Calculated properties

Crystal	Space group	Case	Method	Specific surface energy [J/m2]
(100)-oriented AlMoFe2 surface	Fm-3m, cubic	terminated by a half layer of Fe, with MoAl beneath	r2SCAN	2.75
(021)-oriented Sc3Te surface	Cmcm, orthorhombic	Sc-terminated, with ScTe beneath	r2SCAN	1.01
(001)-oriented Ir5RhB4 surface	C2/m, monoclinic	terminated by a half layer of Ir, with Ir and B beneath	r2SCAN	2.70
(001)-oriented orthorhombic calcium zirconium oxide surface	Pnma, orthorhombic	terminated by 2 O, with O beneath	r2SCAN	1.32
(11-20)-oriented PdRb2C2 surface	P-3m1, trigonal	PdRb2C2-terminated, with PdRb2C2 beneath	r2SCAN	0.36
LiH2AsO4	Pna21	(100) surface, ending in H (out of LiH2) over O, O, As, 2 O, LiH2, LiH (out of LiH2) and O	r2SCAN	0.42
(001)-oriented NiTiP surface	Pnma, orthorhombic	Ni-terminated, with P beneath	r2SCAN	2.26
(110)-oriented C15 Laves phase Pd2Ba surface	Fd-3m, cubic	terminated by a half layer of Pd, with BaPd beneath	r2SCAN	1.01
(100)-oriented CuTb2KS4 surface	Cmcm, orthorhombic	CuTb2KS4-terminated, with CuTb2KS4 beneath	r2SCAN	0.87
(001)-oriented perovskite calcium manganate surface	Pnma, orthorhombic	terminated by 2 O, with O beneath	r2SCAN+U	1.41
(10-2)-oriented VMgBiO5 surface	P21/c, monoclinic	terminated by a half layer of O, with a half layer of O and Mg beneath	r2SCAN	0.71
(101)-oriented InRu2Y2 surface	Immm, orthorhombic	terminated by a half layer of In, with Y beneath	r2SCAN	1.52
(001)-oriented PbMgCa surface	Pnma, orthorhombic	Ca-terminated, with Pb beneath	r2SCAN	0.76
Sc6Mg3O	R-3m	(0001) surface, ending in half a plane of O over 3 Sc	r2SCAN	1.08
YRuB2	Pnma	(100) surface, ending in Y over 2 B	r2SCAN	2.35
Co2AlB2	Cmmm	(111) surface, ending in B over Co	r2SCAN	1.63